At the DFT (r2SCAN) level, the V3Cr4 (11-20) surface [R3m] (6.1 Å thick film) shows a mean distance to the closest neighbouring atom of 2.420 angstrom, a film thickness measured between the outermost atomic centers of 4.141 angstrom and a minimum interatomic distance of 2.377 angstrom. At the DFT (r2SCAN) level, Rh_Ru in B2 TiRu [Pm-3m] (1/16 substitution) shows a N(E) within ~0.4 eV of EF of 0.328 states/eV per atom. According to hybrid DFT (HSE06), the Sc3RhNi2 (101) surface [P4/mmm] (9.0 Å thick film) (remark: doubtful: it includes the strain energy of another functional's geometry) has a surface energy of 1.88 J/m2. At the DFT-PBEsol level, Mg5LaY2 [Fmmm] shows a volume of 26.2 Å^3/atom. According to HSE03, the Mg3Pd3Ga2 (001) surface [Cmcm] (19.6 Å thick film) (remark: doubtful: it includes the strain energy of another functional's geometry) has a surface energy of 0.98 J/m2. According to DFT (r2SCAN), a neutral W vacancy (site 2 of 2) in CuInW2O8 [P2] (24-atom cell, from the pure elements) has a defect formation enthalpy ΔHf of 12.71 eV. At the r²SCAN+rVV10 level, N_i^0 in Ca2MnPt4Ga3 [P-4m2] (30-atom supercell) shows a N(E) within ~0.4 eV of EF of 0.376 states/eV per atom, a DOS spin polarization near EF of 2.90 % and a net spin magnetic moment per cell of 12.4 μB. According to DFT (r2SCAN), the FrAuI2Cl (100) surface [I4/mmm] (16.2 Å thick film) has a surface energy of 0.13 J/m2.